Computed values

According to ωB97M-V/SMD//B3LYP-D4, the aqueous cleavage of the Si-Si bond of SiH(OH)-SiH2 in the ring SiH(OH)(SiH2)5 (a cluster model of amorphous silicon) by water (3 further explicit waters, in pure water, direct path with no adduct) (remark: this method missed its lab check) has an electronic energy ΔE of the prereaction complex referenced to the free reactants of -36.3 kJ mol⁻¹, an electronic energy of the first transition state relative to the separated reactants (Si-O forms, Si-Si breaks and H transfer) of 36.3 kJ/mol, an electronic energy of the reaction intermediate (bond broken, new group bound to the centre) relative to the isolated reactants of 24.0 kJ mol⁻¹, a TS2 electronic energy (2 × H transfer, vs. free reactants) of 38.5 kJ mol⁻¹ and an electronic energy of the post-reactive complex measured from the reactants at infinite separation of -115.6 kJ mol⁻¹. According to RPBE, interstitial O at the Σ5 (310)[001] symmetric tilt grain boundary in bcc Mo (one O atom per 0.31 nm² of boundary, pulled along its normal at 0 K with the lateral lattice held, 52-site bicrystal 5.2 Å across at its narrowest with boundaries 13 Å apart) (remark: not checked against measurements; a rearranged structure's, as its atoms slid first; usually a few % past an instability) has a maximum normal stress in a first-principles tensile test of 22.6 GPa. At the PBEsol on r2SCAN geometries level, Pd diffusing by the vacancy mechanism in tungsten carbide (WC) (P-6m2, hexagonal) (on C's site, paired with a vacancy of C) (remark: the same calculation in r2SCAN missed its lab check; an upper bound) shows an activation energy of diffusion at a fixed vacancy concentration of 2.84 eV. At the r2SCAN with semicore states level, an O atom (bonded to 3 Ga at 1.83 to 1.97 Å) in amorphous multicomponent oxide with In, Ga and Zn cations in a mole ratio of 1:4:1 (defect-free, quenched sample 6) (remark: such values missed their lab check; a learned potential made the glass) shows an electric quadrupole coupling constant C_Q of the O-17 nucleus of 5.84 MHz. According to HSE06+D3(BJ), an O-vacancy–2H complex near the interface of an amorphous HfO2 overlayer on monolayer WS2 (1.1 Å into the amorphous HfO2 from interface 1) (remark: one site in one model; one charge is only metastable; the passivant doesn't stay bonded at the defect; the defect moves or rebonds away from this site; this method missed its lab check) has an Et − EV (+4/+3, ML WS2) of 3.12 eV. At the r2SCAN with HSE06 band edges level, a Sc atom occupying a Nb lattice site (Sc_Nb) in ferroelectric LN (with the pure elements as reservoirs) (remark: not checked against measurements) shows a defect formation energy E^f for a mid-gap Fermi level of 0.90 eV and a lowest-formation-energy charge state at midgap of -2 e. According to HSE06-D3(BJ)//r2SCAN+rVV10, the etch step (*N)2SiF2 + H(g) → (*N)SiHF2 + *N• (H• breaking the Si-N back bond, from the Si side; once the site has reacted with 1 HF) on a-Si3N4 with coverages of 4.3 nm⁻² for F and 4.3 nm⁻² for NH (at a site with one Si that starts bonded to F at 1.58, F at 1.58, N at 1.72 and N at 1.74 Å, whose 1.74 Å bond breaks, 1.16 nm² cell) (remark: one patch of a glass that a learned potential made; one site of one small amorphous model; the surface is metastable, as it has a lower form) has a calculated HOMO–LUMO gap of the thin slab before the step, including surface states of 5.05 eV, an energy of the highest occupied state of the initial slab, referenced to vacuum of -6.97 eV and a lowest unoccupied level of the slab relative to the vacuum level before reaction of -1.92 eV. According to PBEsol, interfacial Ti replacing Sc in the CSL-matched Al3Sc/3C-SiC (111)/(111) interface with Si-terminated 3C-SiC (one solute atom per 1.16 nm², matched at 4:13 surface cells, rotated by 13.9°, SiC strained by 4.1% and 4.1%) (remark: the same calculation in r2SCAN missed its lab check; an idealized interface, with no sites tried inside the SiC; the conductor would break within itself first; includes a transfer of charge that parted faces wouldn't have) has a ΔW_sep per solute atom (Rice-Wang), solute on the SiC fracture surface, negative for embrittlement of 2.51 eV. At the rev-vdW-DF2 level, H in place of one Ru atom in the top plane of the Ru(10-11) surface (H sits at the side of the vacancy, whose formation is included) (remark: this method missed its lab check on pure metals) shows a substitutional energy of H in place of Ru (H from ½ H2 gas, Ru to bulk Ru) of 0.50 eV and a seg. energy (ref. like site at depth 4.4 Å, negative favors this site) of -2.10 eV. According to HISS, an O vacancy with added 2 H near the interface of amorphous Al2O3 on β-Ga2O3(-201) (0.7 Å into the amorphous Al2O3 from interface 2) (remark: one site in one model; not checked against measurements) has a binding energy (positive if bound) relative to 2 free H atoms (Fermi level at the CBM of β-Ga2O3) of 3.17 eV. At the r2SCAN+rVV10 level, the ligand transfer F* + AlCl(CH3)2 → CH3* + AlFCl(CH3), which hands CH3 to the added Al atom (originally bonded to 5 F; already with 1 CH3 in place of as many F) on AlF3/α-AlF3(01-12) with one AlF3 unit added (1.92 nm² cell) (remark: not checked against measurements) shows a pre-reaction adsorption energy, negative for a bound state of -2.26 eV, a net reaction energy including product desorption, relative to the separated reactants of 0.50 eV, a ΔE from separated reactants to adsorbed products, prior to desorption of -2.54 eV and a desorption energy of the product molecule of 3.03 eV. According to r2SCAN, interstitial gallium near the interface between amorphous Al2O3 and the underlying amorphous InGaZn4O7 (1.0 Å into the amorphous InGaZn4O7 from interface 1, bonded to 5 O at charge +3, bonded to 3 O + 1 Zn at charge +1) (remark: one site in one model; one charge is only metastable; includes a wider rearrangement of the stack; the defect moves or rebonds away from this site; the same calculation in HSE06 missed its lab check) has an Et − Ev (+3/+2), a-InGaZn4O7 of 2.82 eV and an Et − Ev (+3/+1), a-InGaZn4O7 of 2.04 eV.